Simulation summary

r2SCAN+U gives Li4Mn3Sb(PO4)4 (P1) a number of electrons in occupied 3p states per P atom of 1.1, a centre of gravity of the occupied P 3p states with respect to the top of the valence band of -7.01 eV, a number of electrons in occupied 2p states per O atom of 5.1 and a centre of gravity of the occupied O 2p states with respect to the top of the valence band of -4.78 eV.